Computed values

| formula | space group | theory | result |
|---|---|---|---|
| BaTlNaO<sub>3</sub> | C2/c, No. 15 | r²SCAN | conduction-band effective mass along b 0.36 mₑ; m<sub>e</sub>* at 17° from c 0.40 mₑ; electron effective mass m* along a direction tilted 17° from the reciprocal axis a* 0.45 mₑ |
| Al<sub>4</sub>Au<sub>3</sub>RhY<sub>2</sub> | P-4m2, No. 115 | r²SCAN | N(E<sub>F</sub>) 0.53 per eV per atom |
| Li2CeFeH8 | P2/m | r²SCAN | P(E<sub>F</sub>) 100 % |
| Pd<sub>9</sub>Ti<sub>2</sub>Ge | P4/mmm, No. 123 | r²SCAN | ΔH<sub>f</sub> -0.56 eV atom⁻¹ |